DFT results

The (101) surface of TaCo5Al4 in P4/mmm (8.2 Å film) was studied in PBEsol+SOC, where its net magnetization equals 0.21 μ_B/atom. CuPd2V(1 1 0) surface in P4/mmm (3.8 Å film) was studied in HSE06 hybrid DFT, where its net magnetization equals 0.69 μ_B/atom. Within DFT (PBEsol), the (10-10) surface of V2CrB6 in P6/mmm (8.9 Å film) is found to have a net magnetization of 0.00 μ_B/atom. FeAlCu2S4 in I-4 was studied in r2SCAN meta-GGA, where its net magnetization equals 0.62 μ_B/atom. The (100) surface of H2MnOCl2 in Pnma (8.9 Å film) was studied in N12, where its net magnetization equals 0.83 μ_B/atom. Within r2SCAN meta-GGA, CrCuO4 in Cmcm is found to have a net magnetization of 0.17 μ_B/atom. Ni6Pt4Co3Fe in Pm was studied in HSE06 hybrid DFT, where its net magnetization equals 1.09 μ_B/atom. MoTiV2O8 in Cmm2 was studied in r2SCAN+rVV10, where its net magnetization equals 0.33 μ_B/atom. The (311) surface of VPt3 in Pm-3m (4.7 Å film) was studied in DFT (PBEsol), where its net magnetization equals 0.02 μ_B/atom. Within HSE06 hybrid DFT, Co4Fe(10-11) surface in P-3m1 (8.5 Å film) is found to have a net magnetization of 2.09 μ_B/atom. AlAgCo2(11-20) surface in P-6m2 (6.7 Å film) was studied in HSE06 hybrid DFT, where its net magnetization equals 0.97 μ_B/atom. Within HSE06 hybrid DFT, the (101) surface of Co3PdNi2 in P4/mmm (9.8 Å film) is found to have a net magnetization of 1.33 μ_B/atom. Within r2SCAN meta-GGA, the (100) surface of BaMnAs2O8 in C2/m (12.1 Å film) (remark: not the ground state) is found to have a net magnetization of 0.14 μ_B/atom. Mn10FeCoNi8 in I4/m was studied in DFT (PBEsol), where its net magnetization equals 2.16 μ_B/atom. Within DD-RSH-CAM, CrRb3F6 in Fm-3m is found to have a net magnetization of 0.30 μ_B/atom. Within DFT (PBEsol), Co2TiGe(1 1 0) surface in Fm-3m (4.1 Å film) is found to have a net magnetization of 0.00 μ_B/atom. Ni3Co3W2(10-10) surface in R32 (5.8 Å film) was studied in r2SCAN meta-GGA, where its net magnetization equals 0.64 μ_B/atom. Within PBEsol+U+SOC, PuOF in P4/nmm is found to have a net magnetization of 1.55 μ_B/atom. NiPt2Fe(1 0 0) surface in I-4m2 (3.7 Å film) was studied in HISS, where its net magnetization equals 1.38 μ_B/atom. Within HSE06 hybrid DFT, MnIn2TeO8(1 0 0) surface in Cmmm (9.9 Å film) is found to have a net magnetization of 0.14 μ_B/atom. The (11-20) surface of Co3Ag in P-6m2 (5.2 Å film) was studied in r2SCAN meta-GGA, where its net magnetization equals 1.41 μ_B/atom. A (11-20) film of PdNi (about 8 Å thick) was studied in r2SCAN meta-GGA, where its net magnetization equals 0.55 μ_B/atom. Within r2SCAN meta-GGA, a slab model of the (100) surface of Co2IrHf2 (about 10 Å thick (on the ordered crystal's own axes), with Fe for the outermost Co) is found to have a net magnetization of 0.48 μ_B/atom. Within LDA+U+SOC, a sheet of PuI3 in Cmcm (1 layer) (remark: doubtful: differences from other cells or methods may come from unequal k-meshes, smearings or other settings) is found to have a net magnetization of 1.16 μ_B/atom.